Calculated properties

Within DFT (PBEsol), Co2PtNi2 intermetallic (R3m, No. 160) (+3.6% biaxial strain in the (11-20) plane) is found to have a near-Fermi-level density of states (DOS, window half-width ≈ 0.2 eV) of 1.299 states/eV per atom, a degree of spin polarisation around EF of -72.91 %, a largest atomic spin magnetic moment of 1.824 Bohr magnetons, a strain energy per atom of 41.29 meV per atom and a ⟨σ∥⟩ (tension positive) of 14.80 GPa.
Ge5S2Se3 (R-3m, No. 166) was studied in PET-OMat-S (machine-learned potential), where its atomic volume equals 21.7 Å3/atom.